Calculated properties

We ran r2SCAN meta-GGA on Al₅₄AsN₅₃ (R3) and found that its formation enthalpy is -1.58 eV atom⁻¹.
When GaCr₄Se₈ (F-43m) is calculated with r2SCAN meta-GGA, the formation enthalpy is -0.78 eV atom⁻¹.
When ordered MgSe₀.₅S₀.₅ (R3m) is calculated with r2SCAN+rVV10, the formation enthalpy is -1.54 eV atom⁻¹.
When Cu₂ZnGeSe₄ (copper zinc germanium selenide) (I-4) is calculated with HSE06+D3, the formation enthalpy is -0.45 eV atom⁻¹.
When PtGaSn (P4/nmm) is calculated with r2SCAN+rVV10, the formation enthalpy is -0.52 eV atom⁻¹.
We ran r2SCAN meta-GGA on Ba₂₄Zr₅MoO₃₆ (P-3) and found that its formation enthalpy is -3.03 eV atom⁻¹.
We ran r2SCAN meta-GGA on Zr₃Ru₃SiP₂ (P-62m) and found that its formation enthalpy is -1.19 eV atom⁻¹.
When LiAg₄In₃ (P-1) is calculated with r2SCAN meta-GGA, the formation enthalpy is -0.12 eV atom⁻¹.